First-principles data

r²SCAN on r²SCAN+rVV10 geometries predicts that a surface Mo atom (bonded to O and 10 Mo, and to S of the adsorbate; 1.1 Å below the adsorbate-free surface's top heavy atom) beside intact adsorbed HexSH on Mo(110), with half a layer of O in threefold hollows (2×1) (coverage 0.89 per nm²) (remark: at best metastable, as a reacted form is lower) has a Bader charge on Mo in the ground state of 0.49 e and a Bader charge of Mo with the core hole (hole charge included) of 0.04 e.